Simulation summary

With HSE, we obtain for VInSe₂ (space group Cm) a calculated minimum direct band gap of 0.55 eV.